Calculated properties

HISS gives PbCl2F (I4/mmm) (remark: doubtful: it includes the strain energy of another functional's geometry) an energy relative to the composition-weighted average of PbF3 and PbCl3 in their Fm-3m forms of -7.515 meV per atom.

r2SCAN meta-GGA predicts that Pb2Cl5F (I4mm) (remark: doubtful: the cell and its end members may not have kept one structure) has an energy relative to the composition-weighted average of PbF3 and PbCl3 in their Fm-3m forms of -10.13 meV per atom.